Simulation summary

tetragonal Ir₃Si(101) surface (space group I4/mcm) (6.6 Å thick film) was studied in vdW-DF2, where its near-Fermi-level density of states (DOS, window half-width ≈ 0.2 eV) equals 0.877 states/eV per atom.

Within BEEF-vdW, monoclinic Pd₇Ti₃(100) surface (space group C2/m) (20.6 Å thick film) (remark: doubtful: the average over energy may be far from the value at the Fermi level itself, and can even change the other way) is found to have a near-Fermi-level density of states (DOS, window half-width ≈ 0.2 eV) of 0.851 states/eV per atom.

A (100) film of SnScSr (around 7 Å in thickness, indices relative to the ordered structure's axes, outermost Sc exchanged for Zr) was studied in HSE, where its near-Fermi-level density of states (DOS, window half-width ≈ 0.2 eV) equals 0.874 states/eV per atom.

fluorite-type SmH₂ was studied in r²SCAN, where its near-Fermi-level density of states (DOS, window half-width ≈ 0.2 eV) equals 1.730 states/eV per atom, its mean Fermi speed equals 0.448 10⁵ m/s, its spin polarisation in the vicinity of the Fermi level equals 95.71 % and its largest local magnetic moment (spin contribution) equals 5.452 μB.

tetragonal Pt₄Co₅(110) surface (space group I4/mmm) (11.1 Å thick film) was studied in GGA-PBEsol, where its near-Fermi-level density of states (DOS, window half-width ≈ 0.2 eV) equals 1.161 states/eV per atom, its spin polarisation in the vicinity of the Fermi level equals -59.78 % and its largest local magnetic moment (spin contribution) equals 1.942 μB.

tetragonal IrHf₂Si₂(100) surface (space group P4/mbm) (9.3 Å thick film) was studied in GGA-PBEsol (remark: doubtful), where its near-Fermi-level density of states (DOS, window half-width ≈ 0.2 eV) equals 0.363 states/eV per atom.

Within r²SCAN, hexagonal Ti₂ZrHf₆(101̄0) surface (space group P6/mmm) (4.2 Å thick film) is found to have a near-Fermi-level density of states (DOS, window half-width ≈ 0.2 eV) of 1.635 states/eV per atom.

Cr3Si4 (space group I4/mmm) was studied in r2SCAN+rVV10, where its near-Fermi-level density of states (DOS, window half-width ≈ 0.2 eV) equals 0.361 states/eV per atom.